{"formula": "fluorite-type FeSi2", "case": "+1% isotropic strain within the (111) plane", "xc": "GGA-PBEsol", "lowest zone-center optical phonon frequency (negative if imaginary) [cm⁻¹]": 304.3}
{"formula": "In2CoNiSb2", "sg": "R3m, no. 160", "case": "-0.5% isotropic strain within the (10-10) plane", "xc": "r²SCAN", "lowest zone-center optical phonon frequency (negative if imaginary) [cm⁻¹]": 76.87}